Simulation summary

Compound & Case & Functional & Defect bond length d_H-O from a single-k-point calculation in the 72-site supercell [Å] & r(H···O) (defect H to nearest acceptor it faces, 72-site cell, 1×1×1 k-mesh) [Å] & Total spin magnetic moment [μ_B] \\
\hline
alpha-quartz GeO$_{2}$ & vacancy–H defect pair (V$_{Ge}$–H$_{i}$), charge state -3, C1 symmetry & r2SCAN & 1.051 & 1.482 & 0 \\